| Compound | Space group | Case | Functional | DFT-LDA bandgap Eg [eV] |
|---|---|---|---|---|
| tetragonal NiPd4In5 | P4/mmm | compare: mixture | DFT-LDA | 0.00 |